Calculated properties

With SCAN, we obtain for B2 RuHf [Pm-3m, #221] (remark: without LO-TO splitting) a highest Γ-point phonon frequency of 165 1/cm.